Calculated properties

In4B2N5As (P3m1, no. 156)
functional: DFT-LDA
density of electronic states g(E) within roughly 0.4 eV on either side of the Fermi level: 0.181 states/eV per atom

Ti8Fe6IrPt (I4/mmm, no. 139), -3% biaxial strain in the (110) plane, other dimensions held
functional: HSE06 hybrid DFT
density of electronic states g(E) within roughly 0.4 eV on either side of the Fermi level: 0.379 states/eV per atom
E_strained − E_unstrained: 41.88 meV/atom
half-trace of the in-plane stress tensor (compression negative): -17.54 GPa

La3TiAl2O9 (P-3m1, no. 164)
functional: r2SCAN meta-GGA
density of electronic states g(E) within roughly 0.4 eV on either side of the Fermi level: 0.266 states/eV per atom
spin polarisation in the vicinity of the Fermi level: 81.35 %
largest local spin magnetic moment μ_spin: 0.690 Bohr magnetons

MgFeO2 (P4/mmm, no. 123)
functional: GGA-PBEsol
density of electronic states g(E) within roughly 0.4 eV on either side of the Fermi level: 0.571 states/eV per atom
spin polarisation in the vicinity of the Fermi level: -80.85 %
largest local spin magnetic moment μ_spin: 3.493 Bohr magnetons

Li2GaMnSe4 (P2/m, no. 10), spins alternating (100) planes
functional: N12
density of electronic states g(E) within roughly 0.4 eV on either side of the Fermi level: 0.479 states/eV per atom
largest local spin magnetic moment μ_spin: 3.176 Bohr magnetons

AuSnSb (P213), +3% biaxial strain in the (001) plane
functional: HSE06 hybrid DFT
density of electronic states g(E) within roughly 0.4 eV on either side of the Fermi level: 0.332 states/eV per atom

Ti5Co2 (C2/c, no. 15)
functional: WC
remark: doubtful: the average over energy may be far from the value at the Fermi level itself, and can even change the other way
density of electronic states g(E) within roughly 0.4 eV on either side of the Fermi level: 1.067 states/eV per atom

W3SnSe8 (P-6m2)
functional: r2SCAN-L
density of electronic states g(E) within roughly 0.4 eV on either side of the Fermi level: 0.183 states/eV per atom

ZrW2AlC2 (P6_3/mmc, no. 194)
functional: DFT-LDA
remark: doubtful: the average over energy may be far from the value at the Fermi level itself, and can even change the other way
density of electronic states g(E) within roughly 0.4 eV on either side of the Fermi level: 0.449 states/eV per atom

W2FePt9 (P4/mmm, no. 123)
functional: BLYP
density of electronic states g(E) within roughly 0.4 eV on either side of the Fermi level: 1.056 states/eV per atom
spin polarisation in the vicinity of the Fermi level: -34.08 %
largest local spin magnetic moment μ_spin: 3.076 Bohr magnetons

Os2Rh5Cu (I4/mmm, no. 139)
functional: DFT-LDA
density of electronic states g(E) within roughly 0.4 eV on either side of the Fermi level: 1.290 states/eV per atom

FeMo4CoAl6 (Amm2, no. 38)
functional: rev-vdW-DF2
density of electronic states g(E) within roughly 0.4 eV on either side of the Fermi level: 0.849 states/eV per atom

TiPtS2Se2 (P-3m1)
functional: GFN1-xTB (tight binding)
remark: doubtful: it relaxed to a cell whose proportions differ from the given one's by over 8%
density of electronic states g(E) within roughly 0.4 eV on either side of the Fermi level: 1.216 states/eV per atom

NbRh2 (P6_3/mmc, no. 194)
functional: BEEF-vdW
density of electronic states g(E) within roughly 0.4 eV on either side of the Fermi level: 1.210 states/eV per atom

Sn2Sb2O7 (C2/m, no. 12)
functional: LAK
density of electronic states g(E) within roughly 0.4 eV on either side of the Fermi level: 0.160 states/eV per atom

In5AlP3Sb3 (Amm2, no. 38), +0.8% uniaxial strain along [010]
functional: DFT-LDA
density of electronic states g(E) within roughly 0.4 eV on either side of the Fermi level: 0.384 states/eV per atom

HfZr5N6 (P-62m, no. 189)
functional: GGA-PBEsol
density of electronic states g(E) within roughly 0.4 eV on either side of the Fermi level: 0.576 states/eV per atom
modulus of rigidity (Hill average): 76.19 GPa
Hill-averaged Young's modulus: 205.3 GPa
C11: 301.3 GPa
C12: 224.2 GPa
C13: 125.0 GPa

TiRu6Ge6 (P6/mmm, no. 191)
functional: HSE06 hybrid DFT
density of electronic states g(E) within roughly 0.4 eV on either side of the Fermi level: 0.342 states/eV per atom
spin polarisation in the vicinity of the Fermi level: -28.45 %
largest local spin magnetic moment μ_spin: 0.681 Bohr magnetons

CrAu3 (Pm-3m, no. 221), spins 120° spiral
functional: HSE06 hybrid DFT
density of electronic states g(E) within roughly 0.4 eV on either side of the Fermi level: 0.264 states/eV per atom
largest local spin magnetic moment μ_spin: 3.999 Bohr magnetons
ΔE relative to the FM-initialised state: 62.40 meV per Cr atom

YSi3 (I4/mmm)
functional: AM05
density of electronic states g(E) within roughly 0.4 eV on either side of the Fermi level: 0.374 states/eV per atom

FePd3Ni12 (P4/mmm)
functional: r2SCAN meta-GGA
density of electronic states g(E) within roughly 0.4 eV on either side of the Fermi level: 1.010 states/eV per atom
spin polarisation in the vicinity of the Fermi level: -72.82 %
largest local spin magnetic moment μ_spin: 3.102 Bohr magnetons

ReWTe4 (P-3m1, no. 164)
functional: OFR2
density of electronic states g(E) within roughly 0.4 eV on either side of the Fermi level: 0.411 states/eV per atom
spin polarisation in the vicinity of the Fermi level: 26.67 %
largest local spin magnetic moment μ_spin: 0.817 Bohr magnetons

ordered Sn1.5Ge0.5Pb5 (R3m, no. 160)
functional: DFT-LDA
density of electronic states g(E) within roughly 0.4 eV on either side of the Fermi level: 0.250 states/eV per atom

HfZr3Si8 (Cm), Imm2 order
functional: BEEF-vdW
density of electronic states g(E) within roughly 0.4 eV on either side of the Fermi level: 0.276 states/eV per atom

Mn3Al2B2 (Cmmm), spins alternating (100) planes
functional: TASK
density of electronic states g(E) within roughly 0.4 eV on either side of the Fermi level: 0.382 states/eV per atom
largest local spin magnetic moment μ_spin: 3.104 Bohr magnetons

Nb7Co6 (R-3m), +2% uniaxial strain along [1-100]
functional: DFT-LDA
density of electronic states g(E) within roughly 0.4 eV on either side of the Fermi level: 1.106 states/eV per atom

NbV2W9 (Immm, no. 71), +1.8% shear strain between [010] and [001]
functional: GGA-PBEsol
density of electronic states g(E) within roughly 0.4 eV on either side of the Fermi level: 0.448 states/eV per atom
E_strained − E_unstrained: 1.863 meV/atom
shear component of the stress tensor: 2.123 GPa

Ti4CoCu8Al3 (P4/mmm, no. 123)
functional: HSE06 hybrid DFT
remark: doubtful: the cell isn't fully relaxed
density of electronic states g(E) within roughly 0.4 eV on either side of the Fermi level: 0.406 states/eV per atom
spin polarisation in the vicinity of the Fermi level: 6.95 %
largest local spin magnetic moment μ_spin: 2.358 Bohr magnetons

Sr2Cu2O5 (Pbam, no. 55), -1% uniaxial strain along [001]
functional: r2SCAN+D3(BJ)
density of electronic states g(E) within roughly 0.4 eV on either side of the Fermi level: 0.400 states/eV per atom
E_strained − E_unstrained: 0.603 meV/atom
uniaxial stress (tension positive): -1.746 GPa

Mo4SnS6Se4 (P3m1, no. 156), at 0.5 GPa
functional: rev-vdW-DF2
density of electronic states g(E) within roughly 0.4 eV on either side of the Fermi level: 0.519 states/eV per atom

WTa3Te8 (P-6m2)
functional: DFT-LDA
density of electronic states g(E) within roughly 0.4 eV on either side of the Fermi level: 0.598 states/eV per atom

NbRu6Si5 (Cmmm, no. 65)
functional: HSE03
density of electronic states g(E) within roughly 0.4 eV on either side of the Fermi level: 0.422 states/eV per atom